{"formula": "AgCu2IrCl8", "sg": "P-1", "xc": "r2SCAN+U", "largest on-site spin moment (sphere-integrated) [μB]": 0.22}
{"formula": "Mn4SnTe8", "sg": "R-3m", "xc": "r2SCAN+rVV10", "density of states at the Fermi energy including spin-orbit interaction [per eV per atom]": 0.44}
{"formula": "Ba2LaTe3", "sg": "P-3m1", "xc": "r2SCAN+rVV10", "small-sphere absorption in water over the 400–700 nm range [μm²/μm³]": 3.4, "small-sphere absorption in water over the 700–1350 nm range [μm²/μm³]": 16}
{"formula": "Mg3RhZn", "sg": "Pmmn", "xc": "r²SCAN", "D(EF) [per eV per atom]": 0.39}
{"formula": "Bi2NiTiO6", "sg": "R3", "xc": "r2SCAN+U", "average Bader volume per Bi atom [Å^3]": 17.6, "average Bader volume per Ni atom [Å^3]": 8.8, "average Bader volume per Ti atom [Å^3]": 6.9, "average Bader volume per O atom [Å^3]": 12.3}
{"formula": "HfZrMn4", "sg": "R3m", "xc": "r²SCAN", "volume [Å³/atom]": 16.1}
{"formula": "Sn2Se3 (tin sesquiselenide)", "sg": "Pnma", "xc": "r2SCAN+SOC", "valence-band spin splitting Δv [meV]": 0.00, "spin-splitting parameter α of the valence band [eV Å]": 0.00, "spin splitting of the conduction band [meV]": 0.00, "conduction-band spin-splitting constant α [eV Å]": 0.00}
{"formula": "Tl2CrPu3O12", "sg": "C2/m", "xc": "r2SCAN+U", "enthalpy of formation [eV/atom]": -2.19}
{"formula": "Cs2RbBAs2", "sg": "C2/c", "xc": "r2SCAN+rVV10 shifted to the HSE06 gap", "n∞": 2.23, "ε_inf": 4.98, "n(589 nm)": 2.58, "birefringence Δn at long wavelengths": 0.585, "Δn(589 nm)": 1.095, "photon energy hν at the 1 per micron onset of direct absorption [eV]": 2.30}
{"formula": "Ag2SnGeSe4", "sg": "Pmn21", "xc": "r2SCAN+rVV10", "volume [Å³/atom]": 26.1}
{"formula": "ZrRh4Zn2Ga", "sg": "P4/mmm", "xc": "r²SCAN", "EFG Vzz (Ga) [×10²¹ V/m²]": 0.27, "Ga quadrupolar asymmetry parameter ηQ": 0.00, "magnitude of e²qQ/h at the Ga site [MHz]": 1.11, "Ga NQR frequency ν_NQR (highest line) [MHz]": 0.555}
{"formula": "AgMnTe3", "sg": "R-3", "xc": "HSE06", "calculated bandgap energy [eV]": 0.00}
{"formula": "Sc4BiP3", "sg": "P6_3/mmc", "xc": "r²SCAN", "calculated band gap with SOC [eV]": 0.00}
{"formula": "K2TlIrBr6", "sg": "R-3", "xc": "r2SCAN+rVV10", "average Bader volume per K atom [Å^3]": 23.7, "average Bader volume per Tl atom [Å^3]": 31.2, "average Bader volume per Ir atom [Å^3]": 16.5, "average Bader volume per Br atom [Å^3]": 37.5}
{"formula": "BiMnPa2O8", "sg": "I-4", "xc": "r²SCAN", "average Bader volume per Bi atom [Å^3]": 16.6, "average Bader volume per Mn atom [Å^3]": 9.3, "average Bader volume per Pa atom [Å^3]": 15.0, "average Bader volume per O atom [Å^3]": 12.9}
{"formula": "Ba2CoTeO6", "sg": "C2/m", "xc": "r2SCAN+U", "5p-projected electron count per Te site in the occupied bands": 1.2, "occupied Te 5p band center relative to the valence band maximum [eV]": -5.73, "2p-projected electron count per O site in the occupied bands": 5.2, "occupied O 2p band center relative to the valence band maximum [eV]": -2.59}
{"formula": "Ca8LaPt6", "sg": "R-3", "xc": "r²SCAN", "mean Bader charge on calcium atoms [e]": 1.32, "mean Bader charge on lanthanum atoms [e]": 1.42, "mean Bader charge on platinum atoms [e]": -2.00}
{"formula": "ZrNi4Al8", "sg": "I4/mmm", "xc": "r²SCAN", "nearest-neighbour bond length d(Ni–Al) [Å]": 2.47, "nearest-neighbour bond length d(Zr–Al) [Å]": 2.87}
{"formula": "Fe2MnGe", "sg": "Fm-3m", "xc": "r²SCAN", "CIELAB lightness L*": 79, "redness (a*)": 0.00, "color parameter b*": 3, "colour coordinate C* (CIELAB)": 3}
{"formula": "Sr2Pd3Al4Si", "sg": "P-4m2", "xc": "r²SCAN", "D(EF) [per eV per atom]": 0.51}
{"formula": "Sb4SiTe7", "sg": "P-3m1", "xc": "r2SCAN+rVV10", "hole effective mass in the ab plane [mₑ]": 0.059, "hole effective mass along the c axis [mₑ]": 0.49}
{"formula": "ZrMn2Ga5", "sg": "I4/mmm", "xc": "r²SCAN", "zirconium site moment [μB]": -0.06, "manganese site moment [μB]": 3.27}
{"formula": "RbAg2IBr6", "sg": "P1", "xc": "r2SCAN+rVV10", "volume [Å³/atom]": 33.4}
{"formula": "AgZnCoF6", "sg": "Cc", "xc": "r2SCAN+U", "Pugh ratio (K/G)": 3.85, "longitudinal sound velocity [km/s]": 3.93, "transverse sound velocity [km/s]": 1.73, "vm [km/s]": 1.95, "characteristic Debye temperature Θ [K]": 245, "glass limit of κ_lat [W m⁻¹ K⁻¹]": 0.73}